DFT results

Ta substituting for Cu at the Σ5 (210)[001] symmetric tilt grain boundary in fcc Cu, one Ta atom per 0.14 nm² of boundary, pulled along its normal at 0 K with the lateral lattice held, 30-site bicrystal 3.6 Å across at its narrowest with boundaries 12 Å apart / PBEsol (remark: not checked against measurements; too small to tell from the scatter between runs) / ideal tensile strength change Δσ_max/σ_max(clean GB) 7.4 %